Calculated properties

La2MnCoSi2 [P-4m2, tetragonal], +3.6% strain along the [110] axis, no transverse cell relaxation / MACE-MPA-0 (machine-learned potential) / strain energy 9.571 meV per atom / σ_uniaxial (tensile > 0) 3.999 GPa
ordered Ge0.5Si0.5O2 [Cmmm, orthorhombic], +2% strain along the [100] axis, no transverse cell relaxation / LDA / strain energy 5.652 meV per atom / σ_uniaxial (tensile > 0) 11.06 GPa
ZnHgSSe [R3m, rhombohedral], +1% isotropic strain within the (0001) plane / PET-OMAD-S+D3(BJ) (machine-learned potential) / strain energy 1.529 meV per atom / average in-plane stress (σ_xx + σ_yy)/2 (tensile > 0) 1.048 GPa
ZrHf2S4Se2 [P3m1, trigonal], -1% isotropic strain within the (0001) plane / PET-MAD-S 1.6+D3(BJ) (machine-learned potential) / strain energy 1.944 meV per atom / average in-plane stress (σ_xx + σ_yy)/2 (tensile > 0) -1.474 GPa
Sr2BN2Br [R-3m, rhombohedral], under biaxial strain of -3% in the (0001) plane, other dimensions fixed / revPBE+D3(BJ) / strain energy 14.95 meV per atom / average in-plane stress (σ_xx + σ_yy)/2 (tensile > 0) -3.987 GPa
ordered Mg0.5Zn0.5O [R-3m, rhombohedral], -4.5% isotropic strain within the (0001) plane / PBEsol+U / strain energy 48.02 meV per atom / average in-plane stress (σ_xx + σ_yy)/2 (tensile > 0) -19.16 GPa
Th2N2BrCl [P2_1/m, monoclinic], +1.5% isotropic strain within the (001) plane / r²SCAN / strain energy 3.658 meV per atom / average in-plane stress (σ_xx + σ_yy)/2 (tensile > 0) 1.826 GPa
Fe9PtSn2 [Cmmm], +3.6% uniaxial strain along [100], other dimensions held / MACE-MPA-0 (machine-learned potential) / strain energy 12.60 meV per atom / σ_uniaxial (tensile > 0) 7.789 GPa
NaY2ScS4 [C2/m, monoclinic], +3% [010] uniaxial strain / PBE / strain energy 5.665 meV per atom / σ_uniaxial (tensile > 0) 2.963 GPa
In4P2AsSb [R3m, rhombohedral], under biaxial strain of +1.6% in the (0001) plane, other dimensions fixed / PBE / strain energy 5.316 meV per atom / average in-plane stress (σ_xx + σ_yy)/2 (tensile > 0) 1.743 GPa
Pb2BiTaO6 [Amm2, orthorhombic], +3% isotropic strain within the (100) plane / PBEsol / strain energy 6.894 meV per atom / average in-plane stress (σ_xx + σ_yy)/2 (tensile > 0) 2.318 GPa
VB (vanadium monoboride) [Fm-3m, cubic], -2.25% [110] uniaxial strain / PBEsol (remark: doubtful: it includes the strain energy of another functional's geometry) / strain energy 9.789 meV per atom
ordered Zr0.5Ti0.5O2 [Cmmm, orthorhombic], +0.75% [010] uniaxial strain / rigid-ion Morse (force field) / strain energy 1.033 meV per atom / σ_uniaxial (tensile > 0) 3.787 GPa
ordered Ga1.5Al0.5O3 [Cm, monoclinic], -3% isotropic strain within the (001) plane / PET-OMat-S (machine-learned potential) / strain energy 18.95 meV per atom / average in-plane stress (σ_xx + σ_yy)/2 (tensile > 0) -9.381 GPa
InGaAl2O6 [Cm, monoclinic], +1.5% isotropic strain within the (010) plane / LDA / strain energy 5.276 meV per atom / average in-plane stress (σ_xx + σ_yy)/2 (tensile > 0) 5.216 GPa
TiO2 (titanium dioxide) [Fd-3m, cubic], +2.4% isotropic strain within the (001) plane / PBE+U / strain energy 4.966 meV per atom / average in-plane stress (σ_xx + σ_yy)/2 (tensile > 0) 1.308 GPa